First-principles data

According to HSE, Nb₁₀Pb₇ in P3̄1m has a formation energy of 0.20 eV per atom. According to rev-vdW-DF2, VNbO5 in P4/nmm (+0.75% uniaxial strain along [100]) has a calculated band gap of 1.28 eV.